First-principles data

TlBr4 in C2/m by r2SCAN+rVV10 shifted to the HSE06 gap → computed energy difference ΔE (absorption onset minus band gap) 0.11 eV, direct absorption onset at α = 10 μm⁻¹ 2.53 eV, direct contribution to the absorption coefficient at 589 nm 0.00 per μm, ideal solar cell efficiency for a 0.5 μm thick absorber with direct absorption only 12.6 %
smithite (AgAsS2) by r2SCAN shifted to the HSE06 gap → computed energy difference ΔE (absorption onset minus band gap) 0.10 eV, direct absorption onset at α = 10 μm⁻¹ 2.83 eV, direct contribution to the absorption coefficient at 589 nm 0.00 per μm, ideal solar cell efficiency for a 0.5 μm thick absorber with direct absorption only 11.6 %
PbTiTeO6 in P-31c by r2SCAN shifted to the HSE06 gap → computed energy difference ΔE (absorption onset minus band gap) 1.25 eV, direct absorption onset at α = 10 μm⁻¹ 4.37 eV, direct contribution to the absorption coefficient at 589 nm 0.00 per μm, ideal solar cell efficiency for a 0.5 μm thick absorber with direct absorption only 3.5 %
MoAt3 in P63/mcm by r2SCAN+rVV10 shifted to the HSE06 gap → computed energy difference ΔE (absorption onset minus band gap) 0.05 eV, direct absorption onset at α = 10 μm⁻¹ 2.30 eV, direct contribution to the absorption coefficient at 589 nm 0.00 per μm, ideal solar cell efficiency for a 0.5 μm thick absorber with direct absorption only 18.7 %
Rb2KUF6 in P2_1/c by r2SCAN+U shifted to the HSE06 gap → computed energy difference ΔE (absorption onset minus band gap) 1.91 eV, direct absorption onset at α = 10 μm⁻¹ 3.75 eV, direct contribution to the absorption coefficient at 589 nm 0.0088 per μm, ideal solar cell efficiency for a 0.5 μm thick absorber with direct absorption only 1.0 %
MgPtCl6 in C2/m by r2SCAN+rVV10 shifted to the HSE06 gap → computed energy difference ΔE (absorption onset minus band gap) 0.56 eV, direct absorption onset at α = 10 μm⁻¹ 3.29 eV, direct contribution to the absorption coefficient at 589 nm 0.00 per μm, ideal solar cell efficiency for a 0.5 μm thick absorber with direct absorption only 4.1 %
Na2AgNiF6 in P21/c by r2SCAN+U shifted to the HSE06 gap → computed energy difference ΔE (absorption onset minus band gap) 0.24 eV, direct absorption onset at α = 10 μm⁻¹ 2.18 eV, direct contribution to the absorption coefficient at 589 nm 4.3 per μm, ideal solar cell efficiency for a 0.5 μm thick absorber with direct absorption only 18.6 %
CsFe2AuBr8 in C2/m by r2SCAN+U+rVV10 shifted to the HSE06 gap → computed energy difference ΔE (absorption onset minus band gap) 0.07 eV, direct absorption onset at α = 10 μm⁻¹ 2.37 eV, direct contribution to the absorption coefficient at 589 nm 0.00 per μm, ideal solar cell efficiency for a 0.5 μm thick absorber with direct absorption only 17.6 %